First-principles data

## H3PO4-aided reaction of Si(NH2)2(OH)-N(SiH3)2 (SiN cluster model) with liquid water to break the Si-N bond, with 3 extra explicit water molecules and 1 M etchant, via an associative route
ωB97M-V/C-PCM//B3LYP-D4 results
remark: this method missed its lab check
G(Int7, adduct) − G(separated reactants) at 25 °C: 4.4 kJ/mol
Gibbs energy of the eighth transition state relative to the separated reactants (H transfer, 25 °C): 14.7 kJ/mol
Gibbs energy of the eighth intermediate relative to the separated reactants (adduct, 25 °C): -18.6 kJ/mol
Gibbs energy of the ninth transition state relative to the separated reactants (Si-N breaks, 25 °C): -3.3 kJ/mol
ΔGPC relative to isolated reactants (T = 25 °C): -60.6 kJ/mol

## Si-N bond-breaking reaction in wet etching of silicon nitride by aqueous F⁻ (cluster model Si(NH2)2F-NHSiH3), with 6 extra explicit water molecules and 1 M etchant, via an associative route
r2SCAN-D4/SMD//B3LYP-D4 results
remark: this method missed its lab check
G(Int7, adduct) − G(separated reactants) at 25 °C: 11.1 kJ/mol
Gibbs energy of the eighth transition state relative to the separated reactants (H transfer, 25 °C): 11.0 kJ/mol
Gibbs energy of the eighth intermediate relative to the separated reactants (adduct, 25 °C): 17.0 kJ/mol
ΔGPC relative to isolated reactants (T = 25 °C): -28.5 kJ/mol

## cleavage of the Si–N bond by H3PO4 in water for the Si(NH2)3-NHSi(CH3)3 cluster model of SiCN, with 3 extra explicit water molecules and 1 M etchant, via an associative route
ωB97M-V/C-PCM//B3LYP-D4 results
remark: this method missed its lab check
G(Int7, adduct) − G(separated reactants) at 25 °C: -63.1 kJ/mol
Gibbs energy of the eighth transition state relative to the separated reactants (H transfer, 25 °C): -53.6 kJ/mol
Gibbs energy of the eighth intermediate relative to the separated reactants (adduct, 25 °C): -52.5 kJ/mol
Gibbs energy of the ninth transition state relative to the separated reactants (Si-N breaks, 25 °C): -45.0 kJ/mol
ΔGPC relative to isolated reactants (T = 25 °C): -87.2 kJ/mol